DFT results

Se for Si in plane 4 (site 1, with 1 Ge and 3 Si as neighbours) at a contact of amorphous Ti0.33(Si,Ge)0.67 on Si0.5Ge0.5, sample 4 | HSE06+SOC | segregation energy from the bulk -0.39 eV | shift of the electron barrier -0.523 eV
sample 12 of Si0.5Ge0.5 contacted by amorphous Ti0.50(Si,Ge)0.50 with the Si atom at site 2 of plane 3 (adjacent to 2 Ge and 2 Si) replaced by P | HSE06+SOC | segregation energy from the bulk -0.68 eV | shift of the electron barrier -0.914 eV
As for Si in plane 5 (site 1, with 3 Ge and 1 Si as neighbours) at a contact of amorphous Ti0.50(Si,Ge)0.50 on Si0.5Ge0.5, wide sample 4 | HSE06+SOC | segregation energy from the bulk -0.6 eV | shift of the electron barrier -0.339 eV
As for Si in the film (site 1, with 4 Ti and 1 Si as neighbours) at a contact of amorphous Ti0.50Si0.50 on Si, sample 1 | HSE06 (VASP, unrelaxed, k points: 2) | segregation energy from the bulk -1.07 eV | shift of the electron barrier -0.056 eV
Al substituting for Ge in plane 5 (site 3, 1 Ge and 3 Si neighbors) at the a-Ti0.50(Si,Ge)0.50/Si0.5Ge0.5 interface, sample 13 | r2SCAN (VASP, relaxed, k points: 4) | segregation energy from the bulk -0.07 eV | shift of the electron barrier 0.624 eV | volume added by the dopant -0.809 Å³
P_Si at the a-Ti0.33Si0.67/Si contact (plane 4, site 1, 4 Si neighbours, sample 3) | r2SCAN (our DFT code, on VASP's structure, k points: 4) | segregation energy from the bulk -0.47 eV | shift of the electron barrier -0.860 eV
Ga_Si at the a-Ti0.50Si0.50/Si contact (sample 14, plane 2, site 3, neighbours: 2 Ti, 4 Si) | HSE06 (VASP, unrelaxed, k points: 2) | segregation energy from the bulk -1.61 eV | shift of the electron barrier 0.170 eV
B_Si at the a-Ti0.50Si0.50/Si contact (sample 13, plane 1, site 4, neighbours: 3 Ti, 3 Si) | HSE06+SOC | segregation energy from the bulk -1.36 eV | shift of the electron barrier 0.171 eV